{"compound": "Y2Sc2InN5", "space_group": "No. 160", "method": "DFT-PBE", "enthalpy of formation [eV per atom]": -1.35}
{"compound": "SbTiNbO6", "space_group": "P-1", "system": "+1% biaxial strain in the (001) plane", "method": "DFT-r2SCAN", "lattice parameter a [Å]": 4.897, "unit-cell parameter b [Å]": 5.566, "lattice parameter c [Å]": 8.592, "mass per unit volume [g/cm^3]": 5.307, "⟨d_NN⟩ [Å]": 1.903, "shortest Ti–neighbor distance in the first coordination shell [Å]": 1.786}
{"compound": "TaPtSe4", "space_group": "No. 10", "method": "r2SCAN+rVV10", "average DOS within approximately ±0.2 eV of the Fermi level [states/eV per atom]": 0.536}
{"compound": "SnSi4C5", "space_group": "No. 119", "method": "DFT-PBEsol", "remark": "without LO-TO splitting", "top zone-centre optical mode [cm⁻¹]": 876}
{"compound": "Sn2BiNbO6", "space_group": "No. 25", "method": "DFT-PBE", "remark": "doubtful: it includes the strain energy of another functional's geometry", "enthalpy of formation [eV per atom]": -1.53}
{"compound": "InBi", "space_group": "No. 59", "method": "DFT (LDA)", "calculated VBM–CBM gap [eV]": 0.00}
{"compound": "PbB2GeO6", "space_group": "No. 148", "method": "DFT-r2SCAN", "harmonic mean of the directional hole effective masses [m0]": 1.671}
{"compound": "Zn2NBr", "space_group": "No. 62", "method": "MACE-MPA-0+D3(BJ) (machine-learned potential)", "remark": "without LO-TO splitting", "top zone-centre optical mode [cm⁻¹]": 660}
{"compound": "Pb6S5Se", "space_group": "No. 164", "method": "DFT-PBEsol", "enthalpy of formation [eV per atom]": -0.55}
{"compound": "CdMg3SeTe3", "space_group": "No. 25", "method": "DFT-r2SCAN", "remark": "doubtful: it includes the strain energy of another functional's geometry", "enthalpy of formation [eV per atom]": -1.00}
{"compound": "In", "space_group": "Fm-3m", "measured": "In (fct, I4/mmm): bulk modulus 41.1 GPa", "method": "DFT-PBE", "bulk modulus B [GPa]": 35}
{"compound": "HfZrC2", "space_group": "No. 123", "method": "DFT-PBE", "average DOS within approximately ±0.2 eV of the Fermi level [states/eV per atom]": 0.141}
{"compound": "NbMoPt4Si6", "space_group": "No. 6", "system": "-0.5% [010] uniaxial strain", "method": "DFT-PBEsol", "volume per atom [Å^3/atom]": 14.8}
{"compound": "Ti3Zn", "space_group": "No. 25", "system": "biaxially strained by +0.75% in the (001) plane", "method": "DFT-PBEsol", "longest Zn–neighbour distance in the first coordination sphere [Å]": 2.871, "strain along the (001) plane normal [%]": -0.622}
{"compound": "PtNi3GeSi3", "space_group": "No. 6", "system": "3 GPa", "method": "DFT-PBEsol", "volume per atom [Å^3/atom]": 12.7}
{"compound": "Si2GeSn", "space_group": "No. 115", "system": "-3% [001] uniaxial strain, lateral dimensions fixed", "method": "MACE-MPA-0 (machine-learned potential)", "lowest Γ-point phonon frequency excluding acoustic modes (imaginary reported as negative) [cm⁻¹]": 85.86}
{"compound": "LuAgZnP2", "space_group": "P3m1", "method": "HSE06@PBE", "calculated VBM–CBM gap [eV]": 1.02}
{"compound": "Sn3Si4Ge7", "space_group": "No. 160", "system": "ordered R3m structure with 14% unlike-atom pairs", "method": "DFT-PBEsol", "mass per unit volume [g/cm^3]": 4.781, "⟨d_NN⟩ [Å]": 2.466, "lattice parameter a [Å]": 4.088, "lattice parameter c [Å]": 70.31}
{"compound": "AgAlS2", "space_group": "No. 156", "method": "DFT-PBEsol", "static relative permittivity": 19.6}
{"compound": "MgPbB4C4", "space_group": "No. 10", "method": "SevenNet-0 (machine-learned potential)", "Voigt–Reuss–Hill shear modulus [GPa]": 47.74, "aggregate Young's modulus Y (VRH) [GPa]": 128.7, "Hill-averaged Poisson ratio": 0.348, "speed of sound (longitudinal, polycrystalline) [km s⁻¹]": 6.663, "polycrystalline transverse sound velocity [km s⁻¹]": 3.214, "Θ_D (elastic) [K]": 475.1}
{"compound": "CdGe2I6", "space_group": "P-3m1", "system": "+3% biaxial strain in the (0001) plane", "method": "rev-vdW-DF2", "remark": "doubtful", "harmonic mean of the directional hole effective masses [m0]": 0.788}
{"compound": "Tl2CdSnTe4", "space_group": "No. 121", "system": "+1.5% [110] uniaxial strain", "method": "WC", "calculated minimum direct band gap [eV]": 0.535}
{"compound": "InGaPSb", "space_group": "P3m1", "system": "-2% biaxial strain in the (0001) plane", "method": "r2SCAN+D3(BJ)", "average DOS within approximately ±0.2 eV of the Fermi level [states/eV per atom]": 0.150, "Fermi-surface average of v_F [10⁵ m/s]": 3.448}
{"compound": "Zn5SSe3Te", "space_group": "Imm2", "method": "DFT-r2SCAN", "enthalpy of formation [eV per atom]": -0.79}